Calculated properties

α-cristobalite SiO2(101) with 4.9 Q³ silanols/nm², O atom (in C8H21HfN2O; bonded to H and Hf; accepting an H bond from O) of the adsorbed product of the step O-Hf(NEt2)3* + H2O → O-Hf(NEt2)2(OH)* + HNEt2 (earlier: Hf(NEt2)4 binds at O-H and loses NEt2 as HNEt2), θ = 0.61 nm⁻² | r²SCAN+rVV10 (remark: the product may have lower forms) | bond length O-H: 0.96 Å | bond length O-Hf: 2.01 Å | hydrogen-bond length from H to its acceptor (accepted from O): 1.66 Å | height above the adsorbate-free surface's top heavy atom: 1.4 Å
amorphous HfO2 with 6.7 OH per nm², surface O atom (bonded to H, and to C of the adsorbate; donating an H bond to O; 0.2 Å below the adsorbate-free surface's top heavy atom) beside reacted HCHO (turned into CH3O2 (with OH from the slab, on Hf)), coverage 0.84 per nm² | r²SCAN+rVV10 (remark: one small patch, and a learned potential made the glass; other products may be lower) | bond length O-H: 0.98 Å | bond length O-C (to the adsorbate): 1.39 Å | hydrogen-bond length from H to its acceptor (donated to O): 1.79 Å
hydroxylated α-Al2O3(0001) termination with 15.3 μ-OH/nm², surface O atom (bonded to H and 2 Al, and to Ru of the adsorbate; donating 2 H bonds to O; level with the adsorbate-free surface's top heavy atom; one of 2 alike) beside the adsorbed product of the step O-H* + RuCp2 → O-Ru(C5H5)* + CpH, θ = 0.73 nm⁻² | r²SCAN+rVV10 (remark: the product may have lower forms) | bond length O-H: 0.98 Å | shortest bond length O-Al: 1.85 Å | longest bond length O-Al: 1.98 Å | bond length O-Ru (to the adsorbate): 2.22 Å | shortest hydrogen-bond length from H to its acceptor (donated to O): 2.04 Å
uncovered (111) face of iridium, O atom (bonded to 2 H, and to Ir of the surface) of intact adsorbed H2O, θ = 0.98 nm⁻² | r²SCAN+rVV10 | bond length O-H: 0.97 Å | bond length O-Ir (to the surface): 2.26 Å | height above the adsorbate-free surface's top heavy atom: 2.3 Å
hydroxylated (0001) surface of wurtzite ZnO with 5.6 bridging OH groups per nm², surface O atom (bonded to H and 2 Zn; 0.2 Å above the adsorbate-free surface's top heavy atom) beside the adsorbed product of the step O-GaEt2* + H2O → O-GaEt(OH)* + C2H6 (earlier: GaEt3 binds at O-H and loses Et as C2H6), θ = 0.92 nm⁻² | r²SCAN+rVV10 (remark: the slab has an unscreened polarization field; the product may have lower forms) | bond length O-H: 0.96 Å | shortest bond length O-Zn: 2.05 Å | longest bond length O-Zn: 2.08 Å
Ru(0001), with a quarter layer of O in hcp hollows (2×2), O atom (bonded to H and S; donating an H bond to O) of intact adsorbed MeSO3H, coverage 0.99 per nm² | r²SCAN+rVV10 (remark: at best metastable, as a reacted form is lower) | bond length O-H: 1.02 Å | bond length O-S: 1.55 Å | hydrogen-bond length from H to its acceptor (donated to O): 1.52 Å | height above the adsorbate-free surface's top heavy atom: 2.3 Å